DFT results

[PBEsol ΔSCF on r2SCAN+rVV10 geometries] amorphous HfO2 with 6.7 OH per nm², C atom (bonded to H and 3 F) of intact adsorbed CHF3, coverage 0.84 per nm² (remark: its lab check passed, but had no case like this; one small patch, and a learned potential made the glass): carbon 1s ionisation energy referred to the adsorbate-free surface's vacuum level after calibration against a single measured line = 296.98 eV